Formula  Space group  Case  Method  Result
orthorhombic Ga2AlPAs2  Imm2, #44  +1% biaxial strain in the (001) plane  RPBE  volume 23.7 Å³ per atom
Ba2Pd7Hg3O14  C2/m  -1.2% uniaxial strain along [001]  PET-OMAD-S (machine-learned potential)  energy relative to the unstrained cell 0.837 meV/atom; uniaxial stress, positive in tension -1.598 GPa